Calculated properties

- Mo(110), with half a layer of O in threefold hollows (2×1), surface Mo atom (bonded to H, O and 10 Mo, and to Si of the adsorbate; 1.1 Å below the adsorbate-free surface's top heavy atom) beside reacted trisilylamine (split into H6NSi3 (on Mo and O) and 3 × H (on Mo)), coverage 0.89 per nm²: r2SCAN on r2SCAN+rVV10 geometries (remark: other products may be lower) Bader charge of Mo (ground state) 0.44 e, Bader charge of Mo (with the core hole, counting its charge) -0.04 e